DFT results

With r2SCAN+U, we obtain for LiSrMoF₆ (space group P312) a Mo local moment of 1.75 μ_B and a F local moment of 0.03 μ_B.
With DFT (r2SCAN), we obtain for CmCoH₆ (space group R-3m) a distance between the nearest cobalt and hydrogen atoms of 1.51 angstrom and a minimum Cm–H interatomic distance of 2.42 angstrom.
Calculations on Rh₄Si₃As (space group Pm) with DFT (r2SCAN) yield an absorptive part of the interband relative permittivity at 0.5 eV of 9.3, an absorptive part of the interband relative permittivity at 0.75 eV of 7.7, an absorptive part of the interband relative permittivity at 1 eV of 7.3, an absorptive part of the interband relative permittivity at 1.25 eV of 6.7, an absorptive part of the interband relative permittivity at 1.5 eV of 9.2 and an absorptive part of the interband relative permittivity at 2 eV of 16.
With DFT (r2SCAN), we obtain for Au₇Sn₂Ge₂ (space group C2/m) a Re εr at 633 nm wavelength of -21 and an optical dielectric constant (imaginary part, 633 nm) of 24.
Calculations on Yb(BH4)2 (space group Fddd) with DFT (r2SCAN) yield a calculated energy band gap of 0.6 eV.
Calculations on CaCu3Ru4O12 (space group Im-3) with DFT (r2SCAN) yield a mean net atomic charge of Ca from Bader analysis of 1.62 e, a mean net atomic charge of Cu from Bader analysis of 1.21 e, a mean net atomic charge of Ru from Bader analysis of 1.82 e and a mean net atomic charge of O from Bader analysis of -1.04 e.
With DFT (r2SCAN), we obtain for Mg₃In₆Ga₂ (space group I4/mmm) a 5s orbital population per In atom (occupied states) of 1.2, an occupied In 5s band centre relative to EF of -5.35 eV, a 5p orbital population per In atom (occupied states) of 2.2, an occupied In 5p band centre relative to EF of -3.27 eV, a 4s orbital population per Ga atom (occupied states) of 1.2 and an occupied Ga 4s band centre relative to EF of -6.40 eV.
With r2SCAN+rVV10, we obtain for SmPoCl (space group P4/nmm) an energy separation between the two highest valence bands of 0.00 eV.
With DFT (r2SCAN), we obtain for YTcO4Br (space group C2/m) a distance between the nearest technetium and oxygen atoms of 1.72 angstrom, a distance between the nearest yttrium and oxygen atoms of 2.28 angstrom and a distance between the nearest yttrium and bromine atoms of 2.87 angstrom.
Calculations on CuMg₃O₄ (space group Cmmm) with r2SCAN+U yield a largest local spin moment inside an integration sphere of 0.71 μ_B.
With DFT (r2SCAN), we obtain for LaVSe₃ (space group Pnma) a saturation magnetization of 0.20 T.
Calculations on Cs₂RbEuF₆ (space group P2₁/c) with DFT (r2SCAN) yield a 5p orbital population per Cs atom (occupied states) of 5.9, a band center ε_5p − E_VBM of occupied Cs states of -6.44 eV, a 4p orbital population per Rb atom (occupied states) of 6.0, a band center ε_4p − E_VBM of occupied Rb states of -8.46 eV, a 5d orbital population per Eu atom (occupied states) of 1.0 and a band center ε_5d − E_VBM of occupied Eu states of -3.07 eV.
With r2SCAN + spin-orbit coupling, we obtain for C₁₇H₁₈N₂O₃ (space group P-1) a SOC-induced valence-band spin splitting of 0.00 meV, a valence-band spin-splitting constant of 0.00 eV Å, a conduction-band spin splitting Δc of 0.00 meV and a coefficient α of the linear-in-k spin splitting in the conduction band of 0.00 eV Å.
With DFT (r2SCAN), we obtain for Sr3LaIn2 (space group Pmc21) a K of 24.3 GPa.
With r2SCAN shifted to the HSE06 gap, we obtain for Ba3Nb2O2(PO4)4 (space group P-1) a long-wavelength refractive index of 1.74, a high-frequency relative permittivity of 3.01, an optical constant n at 589 nm of 1.76, a birefringence in the long-wavelength limit of 0.058, a double refraction for 589 nm light of 0.059 and a reciprocal dispersive power of 42.
Calculations on Ba₂SnBi₂ (space group Cmc2₁) with r2SCAN+rVV10 shifted to the HSE06 gap yield a long-wavelength refractive index of 4.01, a high-frequency relative permittivity of 16.1, an optical constant n at 589 nm of 4.16, a birefringence in the long-wavelength limit of 0.454, a double refraction for 589 nm light of 0.425 and a photon energy hν at the 1 per micron onset of direct absorption of 0.61 eV.
With DFT (r2SCAN), we obtain for Zr₂AgAl (space group Pmmm) a ΔEf of -0.2 eV per atom.
Calculations on K₂AgAsCl₆ (space group R-3) with r2SCAN+rVV10 yield an electron density-of-states effective mass of 1.1 mₑ, a conduction band effective density of states Nc at 300 K of 3e+19 cm^-3, an energy separation to the next conduction band of 1.50 eV, an effective mass of holes of 0.49 mₑ, a hole DOS mass mdh of 1.3 mₑ and a Nv at 300 K of 3.6e+19 cm^-3.
With r2SCAN+rVV10 shifted to the HSE06 gap, we obtain for C₁₃H₁₀Br₂N₂ (space group C2/c) a long-wavelength refractive index of 1.81, a high-frequency relative permittivity of 3.28, an optical constant n at 589 nm of 1.86, a birefringence in the long-wavelength limit of 0.321, a double refraction for 589 nm light of 0.376 and a reciprocal dispersive power of 23.
Calculations on La₂Ir₃AgSn₄ (space group P-4m2) with DFT (r2SCAN) yield a worst-axis ρ0λ of 69.4 ×10⁻¹⁶ Ω m².
Calculations on La₃Cu₄Ga₇ (space group C2/m) with DFT (r2SCAN) yield a worst-axis ρ0λ of 29.3 ×10⁻¹⁶ Ω m².
With DFT (r2SCAN), we obtain for LaZnAsO (space group R-3m) an O-site Vzz of -1.26 ×10²¹ V/m², an EFG asymmetry parameter η at the O site of 0.00, an O quadrupolar coupling magnitude of 0.779 MHz and a highest pure quadrupole resonance frequency of oxygen of 0.234 MHz.
As measured, La2Hf2O7 (Fd-3m) has a density of 7.84 g/cm³ (pyrochlore). Calculations on pyrochlore La2Hf2O7 (space group Fd-3m) with DFT (r2SCAN) yield a G of 94.6 GPa, a Young modulus of 241 GPa, a Poisson's coefficient ν of 0.27, a ρ of 7.93 g/cm³, a K of 175 GPa and a universal anisotropy of 0.02.
Calculations on Li₄Sr₃P₄ (space group Immm) with r2SCAN + spin-orbit coupling yield a SOC-induced valence-band spin splitting of 0.00 meV, a valence-band spin-splitting constant of 0.00 eV Å, a conduction-band spin splitting Δc of 0.00 meV and a coefficient α of the linear-in-k spin splitting in the conduction band of 0.00 eV Å.